{"compound": "Na6SeS5", "space_group": "P31m", "method": "the study of doping limits (r2SCAN+rVV10, against HSE06's band edges)", "EF − EV at the p-type doping limit [eV]": -0.64, "depth of the n-type pinning level below the bottom of the conduction band [eV]": 0.58}
{"compound": "Na2Ge2Se5", "space_group": "Cmcm", "method": "the study of doping limits (r2SCAN+rVV10, against HSE06's band edges)", "EF − EV at the p-type doping limit [eV]": 0.92, "depth of the n-type pinning level below the bottom of the conduction band [eV]": 0.85, "larger of the doping-limit offsets EC − E_lim(n) and E_lim(p) − EV [eV]": 0.92}
{"compound": "Li4GeTeSe3", "space_group": "Pmn2_1", "method": "the study of doping limits (r2SCAN+rVV10, against HSE06's band edges)", "EF − EV at the p-type doping limit [eV]": 0.78, "depth of the n-type pinning level below the bottom of the conduction band [eV]": 0.59, "lower of the n-type and p-type doping limits [eV]": 0.59}
{"compound": "InAl3N4", "space_group": "P-43m", "method": "the study of doping limits (r2SCAN, against HSE06's band edges)", "EF − EV at the p-type doping limit [eV]": 0.50, "depth of the n-type pinning level below the bottom of the conduction band [eV]": -0.69, "larger of the doping-limit offsets EC − E_lim(n) and E_lim(p) − EV [eV]": 0.50}